Simulation summary

ωB97M-V without VV10//ωB97X-D3(BJ) gives gaseous Zr(OMe) (name: methoxozirconium) (remark: not checked against measurements) a mean static electronic polarizability ⟨α⟩ of 20.1 Å^3. DFT (PBEsol) predicts that Sc-substituted GaN in the layered hexagonal phase, kept flat, with Sc at 8.33% cation-site occupancy (Ga44Sc4N48 SQS supercell, one configuration, coherent with wurtzite (0001) at +1% biaxial strain) (remark: not checked against measurements) has an a-axis length of 3.242 angstrom and a lattice constant c of 4.921 angstrom. r2SCAN+rVV10 predicts that Ti6 cluster on freestanding monolayer MoS2 with one in 16 top S atoms missing (most stable three-dimensional or standing geometry) has a minimum Ti–Ti distance within the cluster of 2.56 angstrom, a shortest bond length to surface S of 2.30 angstrom, a Bader charge transfer from the cluster to the support (positive when the cluster loses electrons) of 4.54 e, a net Hirshfeld spin moment of the cluster of 3.8 Bohr magnetons and an adhesion energy from a single-point free-cluster reference at the supported geometry (positive if bound) of 13.07 eV. r2SCAN on HSE06 geometries predicts that a vacancy on the nitrogen sublattice neighboring a substitutional iron impurity at the gallium site in GaN (charge +1, spin 5/2, about Cs symmetry, nucleus: Ga with 3 N at 1.92 Å, 3.23 Å from the atom with the most spin) has a ⁶⁹Ga quadrupole coupling constant of 56.6 MHz and an integrated spin magnetization in the atom's Voronoi volume of 0.039 electrons.